the ZrCl3(PH3) + Cl⁺ + 2e⁻ channel in the electron ionization of gas-phase ZrCl4(PH3) was studied in r²SCAN-D4//ωB97X-D3(BJ) (remark: not checked against measurements), where its thermochemical onset at 0 K equals 17.74 eV. Within rev-vdW-DF2//r²SCAN+rVV10, GeH4 adsorbed on monolayer MoS2 (freestanding) (undissociated, 0.72 molecules/nm²) (remark: not checked against measurements) is found to have an energy of adsorption, negative when adsorption is favorable of -0.19 eV. Within ωB97M-V//ωB97X-D3(BJ), the gas-phase dissociative ionization e⁻ + MgCl(SMe) → Mg(SMe)⁺ + Cl + 2 e⁻ (remark: not checked against measurements) is found to have a thermochemical onset at 0 K of 11.81 eV. rutile TiO2 ((101) film clamped to the lattice of SnO2, space group Pc, the ideal rutile cell's axes, single domain at 0 K and fixed strain) was studied in LDA (remark: the same calculation in r2SCAN+rVV10 missed its lab check; the cell is polar, so this may be a frozen ferroelectric's response; undoped rutile TiO2 comes out much too soft), where its ΔD/(ε_0 ΔE) normal to the film between E = ±1 MV/cm equals 178, its field-induced polarization perpendicular to the film at 1 MV/cm, for the stiffer field polarity equals 15.09 μC/cm2 and its volumetric energy storage density (ESD) at 1 MV/cm across the film thickness in the stiffer bias polarity equals 7.23 J/cm³. An O atom (bonded to 2 In and 2 Zn; 3.27 Å from the defect) at interstitial H (charge -1; as a hydroxyl; nearest metals Zn at 2.4 Å, In at 2.5 Å, Zn at 2.7 Å, Zn at 2.7 Å and In at 2.9 Å) in amorphous In-Ga-Zn oxide (In:Ga:Zn = 2:1:2) was studied in r2SCAN (remark: not checked against measurements; a learned potential made the glass; metals trap two of the electrons, and in HSE06 such forms are almost never as stable as charge +1; includes a lasting rearrangement of the glass; without the cell's charged background, about 0.2 eV higher per unit of positive charge; with the core hole its sign may differ), where its initial-state ΔBE(O 1s) vs. the O mean in the defect-free film equals 0.59 eV and its initial-state chemical shift of the O 1s XPS binding energy from the same atom's defect-free value equals 0.23 eV. rock-salt MgO ((111) film clamped to the lattice of NbN, space group R-3m, pseudocubic axes a ≤ b ≤ c) was studied in PBEsol (remark: the same calculation in PBEsol on the r2SCAN+rVV10 structure missed its lab check), where its high-frequency dielectric constant along a equals 3.28, its high-frequency relative permittivity ε_∞ in the b direction equals 3.28 and its high-frequency dielectric constant along c equals 3.28. Within ωB97M-V//ωB97X-D3(BJ), the TaCl4(PH3)⁺ + Cl + 2e⁻ channel in electron ionization of gaseous TaCl5(PH3) (remark: not checked against measurements) is found to have a thermochemical onset at 0 K of 10.49 eV. the (30-31) twin boundary in WC-type WC was studied in r²SCAN + Landauer transport (remark: this method missed its lab check on pure metals' clean boundaries), where its resistance-area product equals 20.2 fΩ m², its average electron reflection coefficient equals 84.6 % and its conductance per area from the Landauer formula equals 0.04192 ×10¹⁵ S/m².